Simulation summary

Σ3 (110) twist grain boundary in fcc Al by DFT (PBEsol) (remark: not checked against measurements; the cut leaves faces that lie above the crystal's plain ones) -> work of separation 1.91 J/m^2
Σ5 (11 7 0)/(13 1 0)[001] asymmetric tilt grain boundary in bcc Mo by RPBE (remark: not checked against measurements) -> work of separation 4.05 J/m^2
the Σ9 (110)/(-7-78)[1-10] asymmetric tilt grain boundary in bcc W by RPBE (remark: not checked against measurements) -> work of separation 3.94 J/m^2
the coincidence interface of NiAl(110) with N-terminated wurtzite AlN(000-1), matched at 8:11 surface cells, rotated by 12.4°, AlN strained by 3.7% and -2.7% by RPBE (remark: the same calculation in r2SCAN missed its lab check; an idealized interface; the partner is strained, as a thick film wouldn't be; a lower structure may exist) -> work of separation, with each side retaining its own interfacial atoms 3.23 J/m^2